Relaxed structures from a DFT study of gaseous ZrCl3(NiPr2); name: trichloro(diisopropylamido)zirconium

They can include metastable forms and fragments. An ion may have rearranged or come apart. Learned potentials proposed many of the starting structures.

The neutral form of ZrCl3(NiPr2) (6 C, 3 Cl, 14 H, 1 N and 1 Zr atoms, singlet), relaxed in ωB97X-D3(BJ):
25
pbc="F F F"
Zr -0.28 -1.372 -1.937
Cl -1.584 -3.231 -1.363
Cl 1.873 -2.032 -2.634
Cl -1.351 -0.058 -3.576
C -2.033 -0.268 1.162
C -0.507 -0.321 1.075
C 0.067 -1.557 1.767
N -0.074 -0.273 -0.327
C 0.752 0.863 -0.774
C 2.113 0.893 -0.079
C -0.002 2.19 -0.692
H -2.366 -0.264 2.211
H -2.421 0.636 0.668
H -2.477 -1.148 0.668
H -0.105 0.573 1.58
H -0.313 -2.476 1.292
H 1.166 -1.565 1.703
H -0.221 -1.581 2.83
H 0.963 0.695 -1.858
H 2.64 -0.062 -0.223
H 2.738 1.703 -0.486
H 1.997 1.07 1.002
H -0.239 2.441 0.354
H 0.608 3.009 -1.103
H -0.942 2.134 -1.261

The cation of ZrCl3(NiPr2) (6 C, 3 Cl, 14 H, 1 N and 1 Zr atoms, charge +1, doublet), relaxed in ωB97X-D3(BJ):
25
pbc="F F F"
Zr -0.789 -1.392 -1.617
Cl -1.795 -3.221 -0.685
Cl 1.117 -2.083 -2.681
Cl -2.314 -0.416 -3.014
C -1.968 -0.047 1.515
C -0.44 -0.098 1.359
C 0.168 -1.4 1.895
N -0.135 0.048 -0.06
C 0.657 1.203 -0.454
C 0.43 1.555 -1.921
C 2.136 0.887 -0.143
H -2.218 -0.111 2.584
H -2.382 0.893 1.121
H -2.457 -0.898 1.012
H 0.006 0.758 1.891
H -0.284 -2.289 1.429
H 1.256 -1.429 1.741
H -0.027 -1.459 2.976
H 0.342 2.044 0.189
H -0.617 1.82 -2.122
H 1.049 2.422 -2.191
H 0.746 0.74 -2.598
H 2.485 0.025 -0.733
H 2.739 1.764 -0.418
H 2.293 0.683 0.925

The anion of ZrCl3(NiPr2) (6 C, 3 Cl, 14 H, 1 N and 1 Zr atoms, charge -1, doublet), relaxed in ωB97X-D3(BJ):
25
pbc="F F F"
Zr -0.437 -0.728 -2.28
Cl -1.803 -2.643 -2.962
Cl 1.82 -1.499 -2.909
Cl -1.84 1.15 -3.044
C -1.991 -0.521 1.126
C -0.468 -0.589 0.959
C 0.049 -2.01 1.212
N -0.085 -0.141 -0.369
C 0.773 1.031 -0.489
C 2.17 0.815 0.105
C 0.109 2.315 0.024
H -2.308 -0.859 2.129
H -2.35 0.508 0.967
H -2.476 -1.164 0.373
H -0.015 0.075 1.72
H -0.375 -2.698 0.461
H 1.145 -2.044 1.115
H -0.233 -2.375 2.216
H 0.931 1.189 -1.585
H 2.633 -0.073 -0.35
H 2.822 1.686 -0.076
H 2.11 0.661 1.196
H -0.076 2.252 1.11
H 0.747 3.197 -0.158
H -0.853 2.465 -0.489

The neutral form of ZrCl2(NiPr2) (6 C, 2 Cl, 14 H, 1 N and 1 Zr atoms, doublet), relaxed in ωB97X-D3(BJ):
24
pbc="F F F"
Zr 0.088 2.441 0.569
Cl 1.916 3.743 -0.22
Cl -1.907 3.349 1.441
C -1.748 -0.849 1.201
C -1.066 -0.465 -0.115
C -2.072 0.097 -1.121
N 0.002 0.512 0.118
C 1.4 0.072 0.008
C 1.751 -1.047 0.991
C 1.792 -0.268 -1.432
H -1.023 -1.259 1.919
H -2.217 0.039 1.657
H -2.534 -1.603 1.033
H -0.618 -1.374 -0.553
H -2.879 -0.626 -1.32
H -1.577 0.342 -2.073
H -2.536 1.017 -0.727
H 2.027 0.949 0.303
H 1.196 -1.968 0.753
H 1.505 -0.752 2.022
H 2.826 -1.282 0.941
H 1.207 -1.124 -1.804
H 1.607 0.591 -2.095
H 2.858 -0.535 -1.497

The cation of ZrCl2(NiPr2) (6 C, 2 Cl, 14 H, 1 N and 1 Zr atoms, charge +1, singlet), relaxed in ωB97X-D3(BJ):
24
pbc="F F F"
Zr -1.461 -0.123 -1.59
Cl -0.518 -1.065 -3.475
Cl -3.572 -0.817 -0.969
C -0.566 2.116 -1.141
C 0.277 1.278 -0.129
C 1.763 1.395 -0.446
N -0.203 -0.116 -0.14
C 0.329 -1.137 0.769
C 0.155 -0.739 2.231
C -0.395 -2.437 0.424
H -0.278 3.174 -1.08
H -1.662 2.146 -0.916
H -0.37 1.878 -2.218
H 0.055 1.713 0.86
H 2.359 0.858 0.305
H 1.989 0.966 -1.435
H 2.083 2.448 -0.434
H 1.403 -1.259 0.545
H -0.909 -0.569 2.464
H 0.721 0.171 2.482
H 0.525 -1.544 2.883
H 0.025 -3.287 0.979
H -1.465 -2.37 0.681
H -0.286 -2.679 -0.651

The anion of ZrCl2(NiPr2) (6 C, 2 Cl, 14 H, 1 N and 1 Zr atoms, charge -1, singlet), relaxed in ωB97X-D3(BJ):
24
pbc="F F F"
Zr 0.114 2.492 0.592
Cl 1.886 3.672 -0.59
Cl -1.751 3.334 1.865
C -1.774 -0.839 1.175
C -1.061 -0.463 -0.133
C -2.067 0.055 -1.165
N -0.017 0.521 0.103
C 1.373 0.084 0.03
C 1.72 -1.049 1.004
C 1.812 -0.238 -1.404
H -1.058 -1.235 1.911
H -2.239 0.059 1.614
H -2.561 -1.595 1.004
H -0.607 -1.385 -0.547
H -2.868 -0.683 -1.35
H -1.559 0.283 -2.115
H -2.525 0.991 -0.807
H 1.989 0.953 0.366
H 1.167 -1.971 0.759
H 1.463 -0.747 2.031
H 2.798 -1.284 0.965
H 1.229 -1.08 -1.815
H 1.653 0.64 -2.049
H 2.88 -0.515 -1.445
